monoclinic HfO₂, Mo interstitial, total spin moment of 1 μB in the -1 charge state and 0 μB in the -2 charge state by DFT-r2SCAN (remark: the host also self-traps holes; such energies were too low in their lab check) → E_em for hole capture at q = -2 (vertical, if radiative) 3.61 eV
diamond cubic Si (space group Fd-3m), N on Si's site, net spin 0 μB at charge +1 and 1 μB at charge 0 by HISS (remark: such values missed their lab check) → vertical optical emission energy, conduction band to defect, charge +1 before capture 0.36 eV, vertical photoionisation energy for electron release from charge state 0 1.34 eV, E_em for hole capture at q = 0 (vertical, if radiative) 0.08 eV, vertical valence-band-to-defect transition energy, initial charge +1 1.06 eV
β-Si₃N₄ (space group P6₃/m), substitutional Mg impurity at the Si site paired with a N vacancy, N site with 3 Si ligands, mean bond length 1.73 Å, net spin moment 0 μB when the charge is -1 and 1 μB when it is -2 by DD-r2SCAN (remark: such values missed their lab check) → vertical optical emission energy, conduction band to defect, charge -1 before capture 1.06 eV, vertical photoionisation energy for electron release from charge state -2 3.10 eV, E_em for hole capture at q = -2 (vertical, if radiative) 3.85 eV, vertical valence-band-to-defect transition energy, initial charge -1 5.90 eV
alpha-quartz SiO₂, H interstitial paired with a H interstitial, total spin moment of 1 μB in the -1 charge state and 0 μB in the -2 charge state by DD-r2SCAN (remark: one charge is never the lowest (negative U); the pair isn't bound at some charges; such values missed their lab check) → vertical optical emission energy, conduction band to defect, charge -1 before capture 0.24 eV, vertical photoionisation energy for electron release from charge state -2 5.70 eV, E_em for hole capture at q = -2 (vertical, if radiative) 4.88 eV, vertical valence-band-to-defect transition energy, initial charge -1 10.34 eV
4H-SiC (space group P6₃mc), substitutional Sc impurity at the Si site, at the k site of Si, total magnetic moment 1 μ_B for q = 0 and 0 μ_B for q = -1 by DFT-HSE06 (remark: such energies were too low in their lab check) → vertical optical emission energy, conduction band to defect, charge 0 before capture 2.23 eV, vertical photoionisation energy for electron release from charge state -1 3.01 eV, E_em for hole capture at q = -1 (vertical, if radiative) 0.13 eV, vertical valence-band-to-defect transition energy, initial charge 0 0.91 eV